DFT results

Within HSE06-D3(BJ)//r2SCAN+rVV10, the reaction O-H* + Mo(NMe2)4 → O-Mo(NMe2)3* + HNMe2 (Mo(NMe2)4 = tetrakis(dimethylamido)molybdenum) at a full inhibitor layer of (dimethylamino)trimethylsilane (bound by SiMe3(NMe2) + H* → SiC3H9* + C2H7N; 2.8 per nm²), less one molecule per cell, on amorphous SiO2 with 4.1 OH per nm² (1.45 nm² cell) (remark: not checked against measurements; its electronic state is in doubt; one patch of a glass that a learned potential made; the slab has a lower form) is found to have a reaction energy (from the separated reactants to the adsorbed products) of -0.97 eV.
The reaction [C2H3O2]* + HfCl4 → Cl* + [C2H3O2]HfCl3* at a full inhibitor layer of acetic acid (bound by AcOH + OH* → C2H3O2* + H2O; 4.1 per nm²) on amorphous MoO3 with 4.1 OH/nm² (model of the native oxide on Mo) (1.46 nm² cell) was studied in HSE06-D3(BJ)//r2SCAN+rVV10 (remark: not checked against measurements; a surface atom is drawn up, over an unknown barrier; in the adsorbed product the ligand only bridges to the surface; one patch of a glass that a learned potential made; other bonds change too; the reference layer relaxed to a lower form), where its reaction energy (from the separated reactants to the adsorbed products) equals -0.93 eV.